First-principles data

With DFT (PBEsol), we obtain for Ga2AgLiS4 (I-42m) a lowest zone-center optical phonon frequency (negative if imaginary) of 61.02 1/cm, a mean clamped-ion dielectric constant of 6.092 and a n_avg (long-wavelength limit, mean over directions) of 2.468.

With DFT (PBEsol), we obtain for ordered Rb0.5K0.5Ba0.5Sr0.5I3 (R3) an average electron effective mass of 0.33 mₑ.

Calculations on Bi8Te3S9 (Pm) with rVV10 yield a V/N of 29 A^3/atom.

Calculations on TaZrLaO6 (P-31c) (at the lattice parameters of LaTiTaO6) with r²SCAN+D3(BJ)-ATM yield a lowest zone-center optical phonon frequency (negative if imaginary) of 57.14 1/cm, a mean clamped-ion dielectric constant of 4.232, a n_avg (long-wavelength limit, mean over directions) of 2.057 and an optical anisotropy Δn (ne − no) of -0.124.